First-principles data

When LaY3Zn3Ga (R3m) is calculated with r²SCAN-L (remark: doubtful: it includes the strain energy of another functional's geometry), the energy of mixing from La4Zn3Ga and Y4Zn3Ga in the R-3m structure is 20.96 meV/atom.